First-principles data

According to r²SCAN molecular dynamics, one impact of a neutral 50 eV Ar atom on bare α-quartz SiO₂(0001) with surface bonds closed into ≡Si–O–Si≡ bridges (incident along the normal, aimed at a point 0.1 Å from the highest Si atom, on a line that passes 1.57 Å from O at the top and 1.51 Å from O 0.1 Å below the top, slab at 0 K, at the moment of the greatest force on the projectile) (remark: one trajectory, not a mean) has a force on the projectile of 90.0 eV/Å, a distance from the projectile to the nearest Si atom of 1.35 Å, a depth of the projectile (below the host's highest atom, negative above it) of -0.58 Å and a kinetic energy of the projectile of 9.52 eV.